DFT results

| Compound | System | Functional | Remark | Result |
|---|---|---|---|---|
| Ru(0001) slab with an ordered (2×2) overlayer of O adatoms in threefold hcp positions (¼ monolayer) | surface Ru atom (bonded to H and 9 Ru, and to Si of the adsorbate; 1.1 Å below the adsorbate-free surface's top heavy atom; one of 3 alike) beside reacted trisilylamine (split into H4NSi3 (on O and Ru) and 5 × H (on Ru)), θ = 0.99 nm⁻² | r2SCAN ΔSCF on r2SCAN+rVV10 geometries | its lab check passed, but had no case like this; other products may be lower | Ru 3d5/2 BE (vs. E$_F$, one-point calibration to experiment) 279.73 eV; Ru 3d5/2 relative binding energy (substrate line set to zero) -0.26 eV; initial-state term of ΔE$_B$(Ru 3d5/2) relative to the substrate line -0.34 eV; core-hole screening contribution to the Ru 3d5/2 BE shift relative to the substrate signal 0.08 eV |
| clean RuAl(110) slab | surface Ru atom (bonded to 6 Al and 4 Ru, and to Zn of the adsorbate; level with the adsorbate-free surface's top heavy atom; one of 2 alike) beside reacted ZnMe2 (split into CH3Zn (on Ru) and CH3 (on Al and Ru)), θ = 1.00 nm⁻² | r2SCAN ΔSCF on r2SCAN+rVV10 geometries | its lab check passed, but had no case like this; its calibration, in a metal, may not carry over; other products may be lower | Ru 3d5/2 BE (vs. E$_F$, one-point calibration to experiment) 278.57 eV |